Calculated properties

| Compound | Method | Remark | Result |
|---|---|---|---|
| P6/mmm LaCu2(0001) on R-3 CaSnO3(0001) | r2SCAN+rVV10 | this method failed a lab check: work of separation | interface separation energy 1.46 J m-2 |
| RbTmO2 (10-14) [R-3m] covered by Ru2B3 (10-10) [P63/mmc], fit 2 | r2SCAN+rVV10 | - | shortest nearest-neighbor distance across the interface 1.34 Å; interface dipole potential step ΔV 3.26 eV |
| K2SnCl6 (100) [Fm-3m]/CaO2 (001) [I4/mmm] stack, fit 2 | r2SCAN+rVV10 with HSE06 band edges | - | valence band offset E_v(K2SnCl6) − E_v(CaO2) -0.793 eV; conduction band offset E_c(K2SnCl6) − E_c(CaO2) -2.21 eV |
| HfSiO4 (101) [I41/amd]/Sr3V2O8 (01-15) [R-3m] stack | r2SCAN+rVV10 with HSE06 band edges | - | valence band offset E_v(HfSiO4) − E_v(Sr3V2O8) 0.0701 eV; conduction band offset E_c(HfSiO4) − E_c(Sr3V2O8) 2.13 eV |